lanthanum yttrium oxide (space group Imma)
functional: DFT-r2SCAN
elastic stiffness C44: 64.2 GPa
elastic stiffness C55: 45.1 GPa
elastic stiffness C66: 60.0 GPa

Au3PtBa2 (space group Pmm2)
functional: DFT-r2SCAN
real part of the dielectric constant at a wavelength of 633 nm: 3.7
imaginary part of the relative permittivity at 633 nm: 11